Computed values

A silver–vacancy defect pair (Ag_{Zn}–V_{O}) in wurtzite ZnO (charge +2, spin 1/2, about Cs symmetry, nucleus: Zn with 4 O at 1.96 to 1.98 Å, 3.52 Å from the atom with the most spin) was studied in PBEsol on HSE06 geometries, where its quadrupole coupling constant of ⁶⁷Zn equals 2.68 MHz and its Voronoi atomic spin population ρ equals 0.011 electrons.